Computed values

a dielectric-dependent hybrid+SOC run on BiScO3/La0.5Y0.5LuO3 on PrScO3(001) (remark: this method failed a lab check: barrier for electrons) finished: conduction band discontinuity ΔEc (positive if higher in La0.5Y0.5LuO3) = 2.64 eV
r²SCAN+rVV10 with HSE06 band edges run on In (101) on a MgBr2 (0001) substrate (remark: this method failed a lab check: a barrier's change between two metals on one substrate) finished: electron barrier height = 1.29 eV, hole barrier height = 4.17 eV
r²SCAN with HSE06 band edges run on Pb contact on Si (001) finished: electron barrier height = 0.781 eV, hole barrier height = 0.338 eV; vs experiment: Pb on Si: Schottky barrier for electrons = 0.7 eV ((111) face, Si(111)(7x7)-Pb interface structure), Schottky barrier for holes = 0.55 eV (300 K, p-type)
DFT (r2SCAN) run on TaNiB (P-62m) finished: mass per unit volume = 12.73 g/cm3, ΔE vs. competing phases = 72 meV/atom, cohesive energy per atom = 6.87 eV per atom, DOS at EF = 0.27 per eV per atom
r²SCAN+rVV10 run on Gd2BiO2 (103) grown on cubic ZnS (110), fit 2 (remark: this method failed a lab check: work of separation) finished: work of interfacial separation = 0.729 J/m^2
r²SCAN+rVV10 with HSE06 band edges run on P-3m1 MgCl2(0001) on P-3m1 Ag2BaS2(0001) finished: valence band discontinuity ΔEv (positive if higher in MgCl2) = -3.80 eV, conduction band discontinuity ΔEc (positive if higher in MgCl2) = 1.21 eV
DFT (r2SCAN) run on SrLaScSiO6(100) (F-43m) (remark: may be polar) finished: specific surface energy = 1.49 J/m^2
DFT (r2SCAN) run on hafnium iridium antimonide (Hf5Ir2Sb) (I4/mcm) finished: theoretical band gap = 0.00 eV
r²SCAN+rVV10 with HSE06 band edges run on Ca2ZnN2 (001) with a rhombohedral Ga2O3 (0001) overlayer finished: valence band discontinuity ΔEv (positive if higher in Ga2O3) = -4.23 eV, conduction band discontinuity ΔEc (positive if higher in Ga2O3) = -1.19 eV
r²SCAN+rVV10 run on film of Rh (001) on MgCO3 (10−14) finished: interfacial separation = 2.03 Å
DFT (PBEsol) run on calcium hafnium nitride (CaHfN2) (R-3m) finished: bulk modulus B0 = 180 GPa
r²SCAN+rVV10 with HSE06 band edges run on CaCrO4 (110) with a ZnO (10-10) overlayer finished: valence band discontinuity ΔEv (positive if higher in ZnO) = 1.48 eV, conduction band discontinuity ΔEc (positive if higher in ZnO) = 0.439 eV
r²SCAN+rVV10 with HSE06 band edges run on monolayer Bi2Se3 on NbS2 (remark: this method failed a lab check: a barrier's change between two contacts, against spectra) finished: hole barrier height = 0.417 eV
HSE06+SOC run on Al0.0625Ga0.9375As0.5625Sb0.4375/In0.4375Al0.1875Ga0.375As0.75Sb0.25 heterojunction (substrate: InP(001)) finished: conduction band discontinuity ΔEc (positive if higher in In0.4375Al0.1875Ga0.375As0.75Sb0.25) = -0.226 eV, valence band discontinuity ΔEv (positive if higher in Al0.0625Ga0.9375As0.5625Sb0.4375) = 0.124 eV, theoretical band gap Eg of Al0.0625Ga0.9375As0.5625Sb0.4375 = 0.764 eV, theoretical band gap Eg of In0.4375Al0.1875Ga0.375As0.75Sb0.25 = 0.663 eV
r²SCAN+rVV10 with HSE06 band edges run on Pt (100) on a SrBi2Ta2O9 (100) substrate (remark: this method failed a lab check: a barrier's change between two metals on one substrate) finished: electron barrier height = 1.55 eV, hole barrier height = 2.19 eV; vs experiment: Pt on SrBi2Ta2O9: Schottky barrier for electrons = 0.8 eV (180 nm film, Schottky emission leakage current)
r²SCAN+rVV10 run on Nb3Sn (111) grown on tetragonal ZrO2 (101) finished: minimum distance across the interface d_min = 2.00 Å, interface dipole potential = -0.420 eV
DFT (r2SCAN) run on WSi2 contact on Si (111) finished: interfacial energy = 1.73 J/m^2
r²SCAN+rVV10 with HSE06 band edges run on SnO (001) with a Sr2Nb2O7 (010) overlayer finished: valence band discontinuity ΔEv (positive if higher in Sr2Nb2O7) = -3.25 eV, conduction band discontinuity ΔEc (positive if higher in Sr2Nb2O7) = 0.562 eV
r²SCAN+rVV10 run on TaC (100) grown on ZnSb2O6 (100) (remark: this method failed a lab check: work of separation) finished: work of interfacial separation = 2.30 J/m^2
r²SCAN+rVV10 run on FeNi3 (100) grown on Th (100) finished: work of interfacial separation = 4.01 J/m^2, minimum distance across the interface d_min = 2.76 Å, Φ(FeNi3) − Φ(Th) = 1.22 eV
r²SCAN+rVV10 run on NaCl (100) grown on Ag2SO4 (011) finished: work of interfacial separation = 0.517 J/m^2, minimum distance across the interface d_min = 2.35 Å, interface dipole potential = -0.760 eV
DFT (r2SCAN) run on lanthanum molybdenum nitride (La2MoN3) (Immm) finished: mass per unit volume = 7.26 g/cm3, ΔE vs. competing phases = 39 meV/atom, cohesive energy per atom = 5.91 eV per atom, DOS at EF = 0.45 per eV per atom
a dielectric-dependent hybrid+SOC run on β-Al0.75In0.25GaO3/β-Al0.5Ga1.5O3 heterojunction (substrate: β-Al0.5Ga1.5O3(001)) finished: conduction band discontinuity ΔEc (positive if higher in β-Al0.5Ga1.5O3) = -0.0133 eV, theoretical band gap Eg of β-Al0.75In0.25GaO3 = 5.58 eV, theoretical band gap Eg of β-Al0.5Ga1.5O3 = 5.55 eV
r²SCAN+rVV10 run on Fe (100) grown on NdOCl (001) finished: minimum distance across the interface d_min = 2.66 Å, interface dipole potential = -0.0274 eV